Calculated properties

Crystal, Symmetry, System, Functional, Remark, Result
"hydrogenated amorphous silicon carbonitride (a-SiCN:H, 39 at.% H, Si36N22C28H54 cell)", -, "reaction Si-C + H2S → Si-SH + H-C of one molecule with one Si-C bond, attack on Si bonded to 2 N and 2 C, cleaving one 1.92 Å bond to C that carries 1 H and 3 Si, at 93°, 102° and 146° to that bond, site chosen for low TS energy", r2SCAN+rVV10, the glass is a bond-switching model; a higher saddle may lie on the way, zero-point correction to the transition-state energy (relative to the free gas and the empty glass) 0.03 eV
the gas-phase dissociation PH(NHMe)2 → PH(NHMe) + NHMe, -, -, CCSD(T)//ωB97X-D3(BJ), not checked against measurements, bond dissociation energy at 0 K 3.15 eV
gas-phase reaction ScCp3 + H2O → ScCp2(OH) + CpH, -, -, transition-state theory on ωB97M(2)//PBE0-D3(BJ), not checked against measurements; the reactants first form a complex; the barrier from the reactants' complex may be much higher, log10 of the rate per molecule in s⁻¹ under 100 Pa of the co-reactant (200 °C) 4.0; log10 of the rate per molecule in s⁻¹ under 100 Pa of the co-reactant (300 °C) 3.8; log10 of the rate per molecule in s⁻¹ under 100 Pa of the co-reactant (400 °C) 3.7
Nb grown pseudomorphically on monolayer WSe2, -, -, rev-vdW-DF2, the same calculation in r2SCAN+rVV10 missed its lab check on wetting; the program warned about an electronic state, binding energy per atom of the first monolayer against free atoms (positive if bound) 4.72 eV
"slab model of the orthorhombic Pca21 ZrO2 (011) surface (free-standing, 8 cation layers)", -, "polar axis along c, 1 H2O adsorbed on each surface and 1 H⁺ transferred from the positive to the negative surface per 38 Å² cell", r2SCAN on r2SCAN+rVV10 geometries, not checked against measurements, "surface energy (mean of both faces, relative to the crystal and free H2O at 0 K) 0.8 J/m2; energy relative to the bulk monoclinic (P21/c) phase and free H2O at 0 K 287.2 meV per cation; energy of the crystal that it was cut from relative to the bulk monoclinic (P21/c) phase 50.0 meV per cation"
aqueous cleavage of the B-O bond of [B(OH)F2-OSiH3]⁻ (a cluster model of borosilicate glass) by HF, -, "1 M etchant, +3 explicit H2O, dissociative route", r2SCAN-D4/SMD//B3LYP-D4, "this method missed its lab check; rough, as its top isn't a saddle", "Gibbs energy barrier at 25 °C (largest rise from the reactants or any minimum reached first) 65.1 kJ/mol; log10 of the Eyring rate per bond in s⁻¹ (25 °C, 1 mol/L of etchant) 1.4"
diamond cubic Si, Fd-3m, "interstitial Nb, net spin 2 μB at charge +1 and 1 μB at charge 0", DD-r2SCAN, such values missed their lab check, vertical emission energy if radiative (electron capture at charge +1) 0.51 eV; vertical photoionization energy (electron release from charge 0) 0.67 eV; vertical emission energy if radiative (hole capture at charge 0) 0.48 eV; vertical photoionization energy (hole release from charge +1) 0.63 eV
gaseous InMe2(hfac), -, name: (hexafluoroacetylacetonato)dimethylindium, PBE0-D3(BJ)//ωB97X-D3(BJ), not checked against measurements, vertical ionization energy 9.15 eV; adiabatic ionization energy 8.70 eV; vertical electron affinity 1.14 eV; adiabatic electron affinity 1.76 eV; anion vertical detachment energy 2.33 eV